r²SCAN with HSE06 band edges predicts that indium in contact with InGaAs$_2$(110) (remark: this method failed a lab check: a barrier's change between two contacts on one III–V crystal; this method failed a lab check: a barrier's change between two nitrides or other such compounds on Si or Ge) has an electron barrier height of 0.10 eV and a hole barrier height of 0.42 eV.

r²SCAN+rVV10 with HSE06 band edges gives cubic lanthanum monosulfide (100) on a cubic NbRuSb(110) substrate (remark: this method failed a lab check: a barrier's change between two metals on one substrate) an electron barrier height of 0.49 eV and a hole barrier height of 0.50 eV.

r²SCAN+rVV10 with HSE06 band edges gives hexagonal magnesium diboride (10$\bar{1}$0) on an orthorhombic K$_2$PtS$_2$(011) substrate (remark: this method failed a lab check: a barrier's change between two metals on one substrate) an electron barrier height of 0.55 eV and a hole barrier height of 1.86 eV.

r²SCAN with HSE06 band edges predicts that titanium diantimonide in contact with germanium(111) (remark: this method failed its lab check) has an electron barrier height of 0.62 eV and a hole barrier height of 0.03 eV.